Crystal; Symmetry; Theory; Hole mass (harmonic mean over directions) [m_e]
S5 Te1 Zr3; P31m; r2SCAN+SOC; 0.579